DFT results

At the rev-vdW-DF2 level, an ordered monolayer of the amine C6H7N (R-NH2 → RNH2*, R = phenyl) on clean β-Mo$_{2}$N-structure W$_{2}$N(001), tetragonal phase (3.64 molecules per nm², 2 per cell) (remark: this kind of calculation missed its lab check; such tilts were far too large; a ring has leant over, and binds through its carbons) shows an average tail tilt angle from the surface normal of 64 °.
At the rev-vdW-DF2 level, an ordered monolayer of the phosphonic acid C12H27O3P (R-PO(OH)2 → RPO3H* + ½ H2, R = dodecyl) on clean NiAl(110) surface (3.46 molecules per nm², 2 per cell) (remark: this kind of calculation missed its lab check; such tilts were far too large) shows an average tail tilt angle from the surface normal of 50.5 °.
According to rev-vdW-DF2, an ordered monolayer of the phosphonic acid C12H11O3P (R-PO(OH)2 → RPO3H* + ½ H2, R = biphenyl-4-yl) on unmodified ruthenium (0001) (3.97 molecules per nm², 2 per cell) (remark: this kind of calculation missed its lab check; such tilts were far too large) has an average tail tilt angle from the surface normal of 17 °.
According to rev-vdW-DF2, an ordered monolayer of the carboxylic acid C7H6O2 (R-COOH → RCOO* + ½ H2, R = phenyl) on bare TiC(100) (3.06 molecules per nm², 2 per cell) (remark: this kind of calculation missed its lab check; such tilts were far too large) has an average tail tilt angle from the surface normal of 2.5 °.
According to rev-vdW-DF2, an ordered monolayer of the phosphonic acid C7H9O3P (R-PO(OH)2 → RPO3H* + H*, R = benzyl, H* on a surface anion) on pristine α-Al$_{2}$O$_{3}$(0001) (5.11 molecules per nm², 2 per cell) (remark: this kind of calculation missed its lab check; such tilts were far too large; protons moved, so the layer isn't quite the equation's product; the molecules pull a cation off the surface, and may etch it) has an average tail tilt angle from the surface normal of 41.5 °.
According to rev-vdW-DF2, an ordered monolayer of the carboxylic acid C13H26O2 (R-COOH → RCOO* + ½ H2, R = dodecyl) on bare θ-TaN(0001), ending in Ta (5.38 molecules per nm², 2 per cell) (remark: this kind of calculation missed its lab check; such tilts were far too large; a carboxylate has bent over, and binds through its carbon too) has an average tail tilt angle from the surface normal of 28.5 °.
According to rev-vdW-DF2, an ordered monolayer of the amine C18H39N (R-NH2 → RNH2*, R = octadecyl) on bare WC(0001), ending in W (5.47 molecules per nm², 2 per cell) (remark: this kind of calculation missed its lab check; such tilts were far too large) has an average tail tilt angle from the surface normal of 15 °.